Computed values

When interstitial Mg in AlSb (space group F-43m) (charge +2, no free-carrier scattering) is calculated with PBEsol (partly with r²SCAN force constants) + T-matrix and Boltzmann transport (remark: the same calculation in r2SCAN missed its lab check on dopants that give free carriers; the defect's scattering is probably a little low), the threshold defect concentration (lowering the lattice thermal conductivity at 300 K by 10%) is 2.1e+19 cm⁻³ and the threshold defect concentration (lowering the lattice thermal conductivity at 300 K by 50%) is 3.5e+20 cm⁻³.
We ran RPBE//r²SCAN+rVV10 on the reaction H2(g) → H* + H* (dissociative adsorption) at two atoms of one trimer (bare As and bare As) on clean InAs(111)B-2×2 (1.92 nm² cell) (remark: not checked against measurements) and found that its adsorption energy before reaction (negative if bound) is 0.01 eV and its reaction energy (from the separated reactants to the product) is 0.42 eV.
We ran HSE06 on r²SCAN+rVV10 geometries on polar orthorhombic (Pca21) Hf0.5Zr0.5O2 with Sr on 3.12% of the cation sites and compensating vacancies on 1.56% of the O sites ((111) film at -1% biaxial strain, one quasi-random Zr16Hf15SrO63 cell, uniform polarization reversal with the polar and spacer layers swapping roles) (remark: not checked against measurements) and found that its switching barrier is 50.4 meV per formula unit.
When an In atom (bonded to 5 O; 3.66 Å from the defect) at interstitial H (charge +1; as a hydroxyl; nearest metals In at 2.5 Å, Ga at 2.5 Å, Ga at 2.7 Å, Ga at 3.1 Å and Ga at 3.1 Å) in indium gallium oxide (amorphous, 1 In per 1 Ga) is calculated with r2SCAN (remark: such values missed their lab check, which had only other elements; a learned potential made the glass; includes a lasting rearrangement of the glass), the quadrupole coupling C_Q of ¹¹⁵In is 87 MHz and the field-gradient asymmetry η is 0.61.
We ran r2SCAN on a Ga atom (bonded to 4 O; 3.56 Å from the defect) at an O vacancy (charge +2; the missing O was bonded to 1 In, 1 Ga and 1 Zn; nearest metals Ga at 2.2 Å, In at 2.5 Å, Zn at 2.6 Å, In at 3.1 Å and Ga at 3.5 Å) in a-InGaZnO (In:Ga:Zn = 3:2:1) (remark: such values missed their lab check; a learned potential made the glass; the sign means little, as η is near 1) and found that its quadrupole coupling C_Q of ⁷¹Ga is 20.6 MHz and its field-gradient asymmetry η is 0.91.
When Ca on As's site in monoclinic As2Se3 (space group P21/c) (on the 4e site with 3 Se neighbours at a mean 2.42 Å) is calculated with r²SCAN+rVV10, the distance from the Ca atom to its nearest neighbour, Se (charge +3) is 2.92 Å, the displacement of the Ca atom from the lattice site (charge +3) is 1.48 Å, the distance from the Ca atom to its nearest neighbour, Se (charge +1) is 2.93 Å, the displacement of the Ca atom from the lattice site (charge +1) is 1.24 Å, the distance from the Ca atom to its nearest neighbour, Se (charge -1) is 2.86 Å and the displacement of the Ca atom from the lattice site (charge -1) is 0.70 Å.
When gaseous MnCp(CO)2(PH3) (name: dicarbonyl(cyclopentadienyl)(phosphine)manganese) is calculated with G0W0@ωB97X-D3(BJ)//ωB97X-D3(BJ) (remark: not checked against measurements), the binding energy of occupied level 13 (counted from the highest, with levels of like energy grouped) is 14.8 eV, the binding energy of occupied level 14 (counted from the highest, with levels of like energy grouped) is 15.3 eV, the binding energy of occupied level 15 (counted from the highest, with levels of like energy grouped) is 17.8 eV, the binding energy of occupied level 16 (counted from the highest, with levels of like energy grouped) is 17.8 eV, the binding energy of occupied level 17 (counted from the highest, with levels of like energy grouped) is 18.2 eV and the binding energy of occupied level 18 (counted from the highest, with levels of like energy grouped) is 18.2 eV.
When the CH3N/Pt(111) adsorption system is calculated with rev-vdW-DF2 (remark: this method missed its lab check), the formation energy (against CH4(g), NH3(g) and H2(g)) is 0.76 eV.
When an O atom (bonded to 1 Ga and 3 Zn; 3.99 Å from the defect) at interstitial H (charge -1; as H on metal; nearest metals Zn at 1.7 Å, Ga at 1.7 Å, Zn at 2.7 Å, Zn at 3.0 Å and Zn at 3.1 Å) in gallium zinc oxide (amorphous, 1 Ga per 2 Zn) is calculated with LAK on r²SCAN geometries (remark: such values missed their lab check; a learned potential made the glass; usually not the lowest form at this charge), the quadrupole coupling C_Q of ¹⁷O is 2.94 MHz.
When the (O_i + O_i) complex in o-hafnium(IV) oxide (space group Pca2_1) (charge +1, spin 1/2, about C1 symmetry, nucleus: Hf with 8 O at 1.99 to 2.28 Å, 2.97 Å from the atom with the most spin) is calculated with r²SCAN on HSE06 geometries (remark: this charge is never the stable one; the electron may be partly the host's own), the net spin on the atom (in its Voronoi cell) is 0.000 electrons.
When an O atom (bonded to 2 Ga; 2.30 Å from the defect) at an O vacancy holding one H (charge +1; as H on metal; the missing O was bonded to 3 Ga; nearest metals Ga at 1.8 Å, Ga at 2.1 Å, Ga at 2.9 Å, Ga at 3.1 Å and Ga at 3.7 Å) in gallium zinc oxide (amorphous, 5 Ga per 1 Zn) is calculated with HSE06 on r²SCAN geometries (remark: such values missed their lab check; a learned potential made the glass; includes a lasting rearrangement of the glass), the quadrupole coupling C_Q of ¹⁷O is -6.60 MHz.
We ran LAK on r²SCAN geometries on an O atom (bonded to 2 In and 2 Zn; 2.77 Å from the defect) at interstitial H (charge +1; as a hydroxyl; nearest metals In at 2.5 Å, In at 2.6 Å, In at 2.7 Å, Ga at 2.7 Å and Zn at 3.0 Å) in a-InGaZnO (In:Ga:Zn = 5:1:6) (remark: such values missed their lab check; a learned potential made the glass; the sign means little, as η is near 1) and found that its quadrupole coupling C_Q of ¹⁷O is 2.01 MHz.